## NbSiO4 [Cmmm]
PBE results
density: 5.181 g/cm³
mean distance to the nearest neighbour: 1.840 Å
lattice constant a: 6.472 Å
lattice constant b: 6.579 Å
lattice constant c: 2.785 Å
mean distance from the Nb site to its 6 nearest neighbours: 2.054 Å

## Au2Ge2Te5 [P-3m1], ε_[1-100] = -1.6%, uniaxial
rev-vdW-DF2 results
lattice constant a: 4.148 Å
lattice constant c: 15.30 Å
density: 8.482 g/cm³
mean distance to the nearest neighbour: 2.881 Å
shortest distance from Te to its first shell of neighbours: 2.824 Å
longest distance from Te to its first shell of neighbours: 3.207 Å

## magnesium tin nitride (MgSnN2) [P3m1], lattice fixed to that of MgGeN2
PBE results
elastic constant C33: 317.7 GPa
elastic constant C44: 29.23 GPa
Poisson's ratio (Hill average): 0.398
longitudinal speed of sound in a polycrystal: 7.027 km/s
transverse speed of sound in a polycrystal: 2.892 km/s
elastic Debye temperature: 422.0 K

## beta-tetraphosphorus pentasulfide, at a pressure of 2 GPa
rev-vdW-DF2 results
theoretical smallest direct gap: 1.929 eV

## Sb2SiZn [R3m]
PET-OMAD-S (machine-learned potential) results
volume: 27 Å³ per atom

## AuCuO [Cmme]
PBEsol results
formation energy: -0.2 eV per atom

## Al3GaO8Zn2 [Cm], -1.5% isotropic strain within the (010) plane
LDA results
remark: doubtful
hole mass (harmonic mean over directions): 1.528 m_e

## KO6Sn2Ti [Amm2]
SevenNet-0 (machine-learned potential) results
remark: without LO-TO splitting
highest zone-center phonon: 762 cm⁻¹